Simulation summary

a free-standing (110) film of 6 cation layers cut from tetragonal (P42/nmc) HfO2, indexed on a 3.6 × 3.6 × 5.2 Å cell, with 1 × (O replaced by NH) on each face per 26 Å² cell
functional: LDA on r2SCAN+rVV10 geometries
remark: not checked against measurements; the film left that phase as it relaxed, and what it became depends on the search
slab excess energy over the bulk crystal and isolated NH3 and H2O at 0 K, divided by the combined area of both faces: 2.358 J/m2
E − E_ref (ref.: bulk monoclinic P21/c with isolated NH3 and H2O at 0 K): 752.4 meV per cation